compound & space group & method & bulk modulus [GPa] \\
\hline
hexagonal Sr$_2$Cu$_3$Al$_6$ & P$\bar{6}$2m, #189 & PET-MAD-S 1.6 (machine-learned potential) & 61 \\
trigonal Ta$_2$Nb$_2$CN$_3$ & P$\bar{3}$m1, #164 & SevenNet-0 (machine-learned potential) & 284 \\
tetragonal Co$_4$NiAl$_5$ & P4/mmm, #123 & GGA-PBEsol & 189 \\
orthorhombic HfTiMo$_2$N$_2$ & Imma, #74 & MACE-MPA-0 (machine-learned potential) & 250 \\
monoclinic Zr$_3$W$_3$C$_5$ & Cm, #8 & MACE-MPA-0 (machine-learned potential) & 246 \\
tetragonal Mg$_5$Rh$_4$In & P4/mmm, #123 & GGA-PBEsol & 91 \\
trigonal Co$_3$Ag$_2$ & P3m1, #156 & EAM (force field) & 145 \\
orthorhombic Cs$_3$RbAu$_4$O$_4$ & Imm2, #44 & HSE06 hybrid DFT & 25 \\
Au3Ag2CuIn2 & Cm & GGA-PBEsol & 110 \\
HfMoSb & I4/mmm & HSE06 hybrid DFT & 110 \\
monoclinic Pd$_8$AuZn$_2$ & C2/m, #12 & SevenNet-l3i5 (machine-learned potential) & 152 \\
rhombohedral AlGaPbBr$_6$ & R3, #146 & rev-vdW-DF2 & 10 \\